First-principles data

Q: What does PBE give for B5Er2Mn5Ta3 [No. 59] (remark: 4f levels left out)?
A: The calculated gap between filled and empty bands at the mesh's k-points, which can be wider than the band gap (0 if under 0.1 eV) is 0.00 eV.

Q: What does PBE+U give for MnP3O9 (manganese(III) metaphosphate) [No. 9]?
A: The calculated gap between filled and empty bands at the mesh's k-points, which can be wider than the band gap (0 if under 0.1 eV) is 1.60 eV.

Q: What does PBE give for Co3Ga9Lu2 [No. 63]?
A: The calculated gap between filled and empty bands at the mesh's k-points, which can be wider than the band gap (0 if under 0.1 eV) is 0.00 eV.

Q: What does PBE+U give for Tl2MnAlO4 [Imma]?
A: The calculated gap between filled and empty bands at the mesh's k-points, which can be wider than the band gap (0 if under 0.1 eV) is 0.00 eV.

Task: estimate the r²SCAN result for FeMn2SO7 [Cm].
Answer: calculated gap between filled and empty bands at the mesh's k-points, which can be wider than the band gap (0 if under 0.1 eV) 0.00 eV

Task: estimate the PBE+U result for Mn2SbNbO6 [Cmcm].
Answer: calculated gap between filled and empty bands at the mesh's k-points, which can be wider than the band gap (0 if under 0.1 eV) 2.08 eV

Q: What does PBE+U give for PbNi3Ti4O12 [Im-3]?
A: The calculated gap between filled and empty bands at the mesh's k-points, which can be wider than the band gap (0 if under 0.1 eV) is 1.87 eV.

Task: estimate the PBE result for Co8Ga3Mn4Si [No. 166].
Answer: calculated gap between filled and empty bands at the mesh's k-points, which can be wider than the band gap (0 if under 0.1 eV) 0.00 eV

Task: estimate the PBE+U result for Gd2Cu2Ga [Cmce].
Answer: calculated gap between filled and empty bands at the mesh's k-points, which can be wider than the band gap (0 if under 0.1 eV) 0.00 eV

Q: What does PBE give for Ga12VY4 [No. 229]?
A: The calculated gap between filled and empty bands at the mesh's k-points, which can be wider than the band gap (0 if under 0.1 eV) is 0.00 eV.

Q: What does PBE give for FeNiScSi3 [No. 139]?
A: The calculated gap between filled and empty bands at the mesh's k-points, which can be wider than the band gap (0 if under 0.1 eV) is 0.00 eV.

Task: estimate the r²SCAN result for F9Mn2NiRb3 [No. 194].
Answer: calculated gap between filled and empty bands at the mesh's k-points, which can be wider than the band gap (0 if under 0.1 eV) 2.61 eV

Task: estimate the PBE result for CoLuNi4Pb [No. 62].
Answer: calculated gap between filled and empty bands at the mesh's k-points, which can be wider than the band gap (0 if under 0.1 eV) 0.00 eV

Q: What does PBE+U give for olivine-type AsLiNiO4?
A: The calculated gap between filled and empty bands at the mesh's k-points, which can be wider than the band gap (0 if under 0.1 eV) is 3.14 eV.

Q: What does PBE give for MnRh6Ti [No. 194]?
A: The calculated gap between filled and empty bands at the mesh's k-points, which can be wider than the band gap (0 if under 0.1 eV) is 0.00 eV.

Q: What does r²SCAN give for LiMnPO4 [Pnma]?
A: The calculated gap between filled and empty bands at the mesh's k-points, which can be wider than the band gap (0 if under 0.1 eV) is 3.61 eV.